Simulation summary

| Compound | Space group | Case | Method | Frequency below which phonons contribute 50% of κL [cm⁻¹] | Frequency below which phonons contribute 90% of κL [cm⁻¹] |
|---|---|---|---|---|---|
| BaGa2Te4 | Cccm | at 600 K | r²SCAN+rVV10 | 29 | 83 |
| CaAl2Se2S2 | Cccm, #66 | 600 K | DFT (r2SCAN) | 60 | 389 |
| CuScTe2 | R3m, #160 | 300 K | r²SCAN+rVV10 | 42 | 81 |
| CaB2C6 | Fmm2, #42 | 600 K | DFT (r2SCAN) | 585 | 980 |
| ZnAl2Se4 | Fd-3m | at 300 K | DFT (r2SCAN) | 51 | 124 |
| SbBO4 | I41/amd, #141 | 600 K | DFT (r2SCAN) | 103 | 337 |
| BaIn(BO3)F2 | P63/m | at 300 K | DFT (r2SCAN) | 56 | 307 |
| TbH2Br | R-3m, #166 | 300 K | r²SCAN+rVV10 | 70 | 138 |
| BaSrRhO3 | C2/m | at 600 K | DFT (r2SCAN) | 57 | 206 |
| γ-Si3N4 | - | 300 K | DFT (r2SCAN) | 178 | 414 |
| MgMnGa4Se8 | P-4, #81 | 300 K | r²SCAN+rVV10 | 35 | 74 |
| Zr2Pt2AlSb | I-42d, #122 | 600 K | DFT (r2SCAN) | 51 | 107 |
| ordered Mg0.5Cd0.5GeAs2 | I-4, #82 | 600 K | r²SCAN+rVV10 | 33 | 100 |
| In3GaP4 | P-43m | at 300 K | DFT (r2SCAN) | 52 | 94 |
| Sr2CrO3Br | P4/nmm, #129 | 300 K | r²SCAN+U+rVV10 | 60 | 268 |
| ordered CuAlTe0.5S1.5 | C2, #5 | 600 K | DFT (r2SCAN) | 33 | 60 |
| BaY2S4 | Pnma, #62 | 600 K | r²SCAN+rVV10 | 48 | 125 |
| MgZn3S4 | I-42m | at 300 K | DFT (r2SCAN) | 47 | 81 |
| Na5AmO6 | C2/m, #12 | 300 K | DFT (r2SCAN) | 69 | 478 |
| NaInW2O8 | P2/c, #13 | 600 K | DFT (r2SCAN) | 54 | 294 |
| Ba3Mg2Sb4 | C2/m, #12 | 300 K | r²SCAN+rVV10 | 43 | 83 |
| ordered In0.5Ga0.5N | Pmc21, #26 | 600 K | DFT (r2SCAN) | 83 | 194 |
| ordered AuTe0.5S0.5 | Cm, #8 | 300 K | r²SCAN+rVV10 | 35 | 79 |
| Ba2Sr2BiSbO | I4mm | at 300 K | r²SCAN+rVV10 | 34 | 140 |
| CuMnSbS4 | Imma, #74 | 600 K | DFT (r2SCAN) | 40 | 93 |
| CuSO4 | Pnma | at 300 K | DFT (r2SCAN) | 62 | 209 |
| ordered Mg0.5Cd0.5O | R-3m, #166 | 300 K | DFT (r2SCAN) | 94 | 308 |
| Sc2Se2S | C2/m, #12 | 600 K | DFT (r2SCAN) | 56 | 146 |
| CaTe2O5 | Pbcn, #60 | 300 K | DFT (r2SCAN) | 39 | 226 |
| Ag2InBS4 | I-4, #82 | 300 K | DFT (r2SCAN) | 40 | 163 |
| ZnFeRhO4 | Imma, #74 | 300 K | r²SCAN+U | 65 | 179 |
| NbVO4 | C2/m, #12 | 600 K | r²SCAN+U | 84 | 316 |